Simulation summary

1. Ba2Sc2O5 (Ima2): GW (G0W0@r2SCAN) theoretical least direct gap 4.64 eV, quasiparticle weight at valence top 0.76, quasiparticle weight at conduction bottom 0.83, theoretical band gap with spin-orbit coupling 4.64 eV, theoretical least direct gap with spin-orbit coupling 4.64 eV
2. LaSbS3 (Pnma): HSE06 theoretical least direct gap 1.70 eV, theoretical band gap with spin-orbit coupling 1.54 eV, theoretical least direct gap with spin-orbit coupling 1.66 eV
3. Na3CeI4Br2 (C2): HSE06 theoretical least direct gap 4.32 eV
4. Rb2CaCl3F (Immm): r2SCAN+rVV10 theoretical least direct gap 5.80 eV